Calculated properties

Crystal; Case; Functional; Remark; Result
Si–C bond scission in Si(OH)3-CH3, a molecular model of low-k organosilicate glass, via acidic hydrolysis with H3O⁺ in water; cluster + 2 explicit waters, 1 mol dm⁻³ etchant, competing non-lowest path, dissociative; r²SCAN-D4/SMD//B3LYP-D4; "this method missed its lab check; probably too high, as the hydronium must stay beside the bond"; effective activation Gibbs energy at 25 °C (maximum rise above the lowest preceding minimum, reactants included) 154.3 kJ/mol
Si–Si bond rupture in aqueous medium with NH2O⁻ as the etching species (silicon represented by the cluster Si(SiH3)2F–SiH3); plus 3 explicit H2O, etchant conc. 1 M, proceeding associatively on a path other than the lowest found; PBE0-D3(BJ)/SMD//B3LYP-D4; "this method missed its lab check; rough, as a constrained structure stands in for a saddle"; effective activation Gibbs energy at 25 °C (maximum rise above the lowest preceding minimum, reactants included) 83.2 kJ/mol
rupture of the silicon–oxygen bond of the low-k organosilicate model compound Si(CH3)2(OH)-OSiH3 by the H2PO4⁻ anion in an aqueous medium; microsolvated by 3 extra waters, 1 mol/L etchant, associative route; PBE0-D3(BJ)/SMD//B3LYP-D4; this method missed its lab check; "effective activation Gibbs energy at 25 °C (maximum rise above the lowest preceding minimum, reactants included) 97.6 kJ/mol; base-10 logarithm of the per-bond Eyring rate in s⁻¹ at 25 °C and an etchant concentration of 1 mol L⁻¹ -4.3"
aqueous cleavage of the Ge-Ge bond of GeH2-Ge on an edge of a ten-atom cage cut from germanium and capped with H, as on a (100) face (a cluster model of germanium) by F⁻; 3 additional explicit water molecules, 1 M etchant, direct pathway without adduct formation; r²SCAN-D4/SMD//B3LYP-D4; "this method missed its lab check; ωB97M-V's barriers for Ge and SiGe are far above those from measured etch rates"; "effective activation Gibbs energy at 25 °C (maximum rise above the lowest preceding minimum, reactants included) 142.2 kJ/mol; base-10 logarithm of the per-bond Eyring rate in s⁻¹ at 25 °C and an etchant concentration of 1 mol L⁻¹ -12.1"
aqueous Si-O scission with HF as the etching species (Si(OH)F2-OSiH3 cluster for SiO2); 1 M etchant, no further explicit water, associative pathway, an alternative to the lowest one found; r²SCAN-D4/SMD//B3LYP-D4; this method missed its lab check; effective activation Gibbs energy at 25 °C (maximum rise above the lowest preceding minimum, reactants included) 92.9 kJ/mol
aqueous Ga-P scission with H3PO4 as the etching species (Ga(OH)2(H2O)-PH2 cluster for GaP); 1 further explicit water, 1 mol/L etchant, metal-first pathway (the new group binds the metal first); PBE0-D3(BJ)/SMD//B3LYP-D4; "this method missed its lab check; the metal has fewer neighbors than in many solids, so may react far more easily than its film; the metal may hold too few waters; ωB97M-V's barriers on metals are below measured ones"; "effective activation Gibbs energy at 25 °C (maximum rise above the lowest preceding minimum, reactants included) 50.7 kJ/mol; base-10 logarithm of the per-bond Eyring rate in s⁻¹ at 25 °C and an etchant concentration of 1 mol L⁻¹ 3.9"
aqueous-phase scission of the gallium–nitrogen bond in Ga(OH)F(H2O)-NHGa(OH)2(H2O) (a molecular model for GaN) by the OH⁻ ion; hydrolysis reaction, 3 additional explicit waters, etchant concentration 1 mol/L; r²SCAN-D4/SMD//B3LYP-D4; "this method missed its lab check; the metal has fewer neighbors than in many solids, so may react far more easily than its film; the metal may hold too few waters; ωB97M-V's barriers on metals are below measured ones; forms with a further bridge, which can be much lower, were left out"; "effective activation Gibbs energy at 25 °C (maximum rise above the lowest preceding minimum, reactants included) 52.0 kJ/mol; base-10 logarithm of the per-bond Eyring rate in s⁻¹ at 25 °C and an etchant concentration of 1 mol L⁻¹ 3.7"
oxidation of SiH3-H at its Si-H bond by NH3-containing aqueous H2O2; single-step oxidation, alternative to the lowest path found, 3 added explicit waters, 1 M preassembled etchant; DLPNO-CCSD(T)/CBS//B3LYP-D4 plus ωB97M-V/SMD solvation; this method missed its lab check; effective activation Gibbs energy at 25 °C (maximum rise above the lowest preceding minimum, reactants included) 101.6 kJ/mol
the aqueous cleavage of the Si-N bond of Si(NH2)2(OH)-NHSiH3 (a cluster model of silicon nitride) by F⁻; 1 further explicit water, etchant at 1 mol/L, associative path; ωB97M-V/C-PCM//B3LYP-D4; "this method missed its lab check; with so few waters the barrier may be far off; ωB97M-V's Si-N barriers are far below those from measured etch rates"; "effective activation Gibbs energy at 25 °C (maximum rise above the lowest preceding minimum, reactants included) 57.2 kJ/mol; base-10 logarithm of the per-bond Eyring rate in s⁻¹ at 25 °C and an etchant concentration of 1 mol L⁻¹ 2.8"
the aqueous oxidation of the Si-H bond of Si(SiH3)(OH)2-H (a cluster model of silicon) by ClO⁻; 3 further explicit waters, etchant at 1 mol/L, multistep oxidation; PBE0-D3(BJ)/SMD//B3LYP-D4; "this method missed its lab check; only the oxidant's O transfer was searched, and its Cl transfer may be much faster"; "effective activation Gibbs energy at 25 °C (maximum rise above the lowest preceding minimum, reactants included) 53.7 kJ/mol; base-10 logarithm of the per-bond Eyring rate in s⁻¹ at 25 °C and an etchant concentration of 1 mol L⁻¹ 3.4"
oxidative attack of aqueous ClO⁻ on the Si–Ge bond of the SiH(OH)2–GeH3 cluster model of SiGe; concerted oxidation pathway, an alternative to the lowest one located, 3 additional explicit waters, etchant concentration 1 mol/L; ωB97M-V/SMD//B3LYP-D4; "this method missed its lab check; only the oxidant's O transfer was searched, and its Cl transfer may be much faster; ωB97M-V's barriers for Ge and SiGe are far above those from measured etch rates"; effective activation Gibbs energy at 25 °C (maximum rise above the lowest preceding minimum, reactants included) 35.6 kJ/mol
aqueous W-O scission with F⁻ as the etching species (WO2(OH)-OWO2OH cluster for WO3); 1 further explicit water, 1 mol/L etchant, metal-first pathway (the new group binds the metal first); LC-ωPBE-D3(BJ)/SMD//B3LYP-D4; "this method missed its lab check; rough, as its top isn't a saddle; the metal has fewer neighbors than in many solids, so may react far more easily than its film; the metal may hold too few waters; with so few waters the barrier may be far off; ωB97M-V's barriers on metals are below measured ones; forms with a further bridge, which can be much lower, were left out"; "effective activation Gibbs energy at 25 °C (maximum rise above the lowest preceding minimum, reactants included) 38.3 kJ/mol; base-10 logarithm of the per-bond Eyring rate in s⁻¹ at 25 °C and an etchant concentration of 1 mol L⁻¹ 6.1"
B(OH)2-OSi(OH)3 + H3PO4 reaction in water (B–O cleavage, borosilicate glass cluster model); plus 6 explicit H2O, etchant conc. 1 M, proceeding associatively on a path other than the lowest found; ωB97M-V/C-PCM//B3LYP-D4; this method missed its lab check; effective activation Gibbs energy at 25 °C (maximum rise above the lowest preceding minimum, reactants included) 74.2 kJ/mol
Mo–N bond-breaking step in wet etching of surface-oxidized molybdenum nitride by aqueous HF with H3O⁺ (MoO2(OH)-NHMoO2OH cluster); microsolvated by 3 additional H2O, c(preassociated etchant) = 1 mol/L, entering ligand first adds to the metal center; LC-ωPBE-D3(BJ)/SMD//B3LYP-D4; "this method missed its lab check; the metal has fewer neighbors than in many solids, so may react far more easily than its film; the metal may hold too few waters; ωB97M-V's barriers on metals are below measured ones; forms with a further bridge, which can be much lower, were left out"; "effective activation Gibbs energy at 25 °C (maximum rise above the lowest preceding minimum, reactants included) 38.3 kJ/mol; log₁₀(k_TST/s⁻¹) per bond (25 °C, [preassociated etchant] = 1 M) 6.1"
W–N hydrolysis step in wet etching of surface-oxidized tungsten nitride by pure water (WO2(OH)-NHWO2OH cluster); hydrolytic cleavage in neat water with 3 additional explicit waters; ωB97M-V/C-PCM//B3LYP-D4; "this method missed its lab check; the metal has fewer neighbors than in many solids, so may react far more easily than its film; the metal may hold too few waters; ωB97M-V's barriers on metals are below measured ones; forms with a further bridge, which can be much lower, were left out"; "effective activation Gibbs energy at 25 °C (maximum rise above the lowest preceding minimum, reactants included) 32.9 kJ/mol; log10(k_Eyring/s⁻¹) per bond at 25 °C in pure water 7.0"
aqueous-phase scission of the hafnium–oxygen bond in Hf(OH)F2-OHf(OH)3 (a molecular model for HfO2) by the OH⁻ ion; hydrolysis reaction, 3 additional explicit waters, etchant concentration 1 mol/L; LC-ωPBE-D3(BJ)/SMD//B3LYP-D4; "this method missed its lab check; the metal has fewer neighbors than in many solids, so may react far more easily than its film; the metal may hold too few waters; ωB97M-V's barriers on metals are below measured ones; forms with a further bridge, which can be much lower, were left out"; "effective activation Gibbs energy at 25 °C (maximum rise above the lowest preceding minimum, reactants included) 66.1 kJ/mol; base-10 logarithm of the per-bond Eyring rate in s⁻¹ at 25 °C and an etchant concentration of 1 mol L⁻¹ 1.2"
the aqueous cleavage of the Si-N bond of SiF3-NHSiH3 (a cluster model of silicon nitride) by F⁻; 6 further explicit waters, etchant at 1 mol/L, an alternative to the lowest path found, associative path; r²SCAN-D4/SMD//B3LYP-D4; "this method missed its lab check; ωB97M-V's Si-N barriers are far below those from measured etch rates"; effective activation Gibbs energy at 25 °C (maximum rise above the lowest preceding minimum, reactants included) 23.7 kJ/mol
reaction of OH⁻ with the SiGe oxide model cluster Ge(OH)3-OSiH3 in water that breaks the Ge–O bond; microsolvated by 6 extra waters, 1 mol/L etchant, associative route; LC-ωPBE-D3(BJ)/SMD//B3LYP-D4; this method missed its lab check; "effective activation Gibbs energy at 25 °C (maximum rise above the lowest preceding minimum, reactants included) 31.4 kJ/mol; base-10 logarithm of the per-bond Eyring rate in s⁻¹ at 25 °C and an etchant concentration of 1 mol L⁻¹ 7.3"
H2O2 oxidation of the Si–H bond in Si(OSiH3)2(SiH3)-H in water in the presence of HF (cluster model of native oxide on Si); single-step oxidation, alternative to the lowest path found, 3 added explicit waters, 1 M preassembled etchant; ωB97M-V/C-PCM//B3LYP-D4; "this method missed its lab check; probably too high, as this functional overestimates saddles with a long O-O bond"; effective activation Gibbs energy at 25 °C (maximum rise above the lowest preceding minimum, reactants included) 156.0 kJ/mol
reaction of H3O⁺(aq) with the InN model cluster InCl2(H2O)-NHIn(OH)2(H2O) that hydrolyzes the In–N bond; hydrolysis reaction, 3 additional explicit waters, etchant concentration 1 mol/L; LC-ωPBE-D3(BJ)/SMD//B3LYP-D4; "this method missed its lab check; the metal has fewer neighbors than in many solids, so may react far more easily than its film; the metal may hold too few waters; ωB97M-V's barriers on metals are below measured ones; forms with a further bridge, which can be much lower, were left out"; "effective activation Gibbs energy at 25 °C (maximum rise above the lowest preceding minimum, reactants included) 70.6 kJ/mol; base-10 logarithm of the per-bond Eyring rate in s⁻¹ at 25 °C and an etchant concentration of 1 mol L⁻¹ 0.4"
aqueous-phase scission of the indium–oxygen bond in In(OH)2(H2O)-OIn(OH)2(H2O) (a molecular model for In2O3) by the H2PO4⁻ ion; plus 3 explicit H2O, etchant conc. 1 M, route beginning with attachment of the incoming group to the metal; PBE0-D3(BJ)/SMD//B3LYP-D4; "this method missed its lab check; the metal has fewer neighbors than in many solids, so may react far more easily than its film; the metal may hold too few waters; ωB97M-V's barriers on metals are below measured ones; forms with a further bridge, which can be much lower, were left out"; "effective activation Gibbs energy at 25 °C (maximum rise above the lowest preceding minimum, reactants included) 39.2 kJ/mol; base-10 logarithm of the per-bond Eyring rate in s⁻¹ at 25 °C and an etchant concentration of 1 mol L⁻¹ 5.9"
aqueous cleavage of the Si-O bond of SiF-O at a bridgehead of the cage Si(OSiH2O)3SiH (a cluster model of SiO2) by F⁻; microsolvated by 3 extra waters, 1 mol/L etchant, associative route; LC-ωPBE-D3(BJ)/SMD//B3LYP-D4; this method missed its lab check; "effective activation Gibbs energy at 25 °C (maximum rise above the lowest preceding minimum, reactants included) 61.4 kJ/mol; base-10 logarithm of the per-bond Eyring rate in s⁻¹ at 25 °C and an etchant concentration of 1 mol L⁻¹ 2.0"
oxidative attack of aqueous HO2⁻ on the Si–Sn bond of the SiF3–SnH3 cluster model of SiGeSn; 3 further explicit waters, etchant at 1 mol/L, a second alternative to the lowest path found, multistep oxidation; ωB97M-V/C-PCM//B3LYP-D4; this method missed its lab check; effective activation Gibbs energy at 25 °C (maximum rise above the lowest preceding minimum, reactants included) 58.9 kJ/mol
aqueous-phase oxidation of SiH2(OH)-GeH3 (a model cluster for SiGe) with H2SO5 at the Si-Ge bond; stepwise oxidation by 1 molar preassociated etchant with 3 added explicit waters; ωB97M-V/SMD//B3LYP-D4; "this method missed its lab check; a lower path may exist; ωB97M-V's barriers for Ge and SiGe are far above those from measured etch rates"; "effective activation Gibbs energy at 25 °C (maximum rise above the lowest preceding minimum, reactants included) 91.2 kJ/mol; log₁₀(k_TST/s⁻¹) per bond (25 °C, [preassociated etchant] = 1 M) -3.2"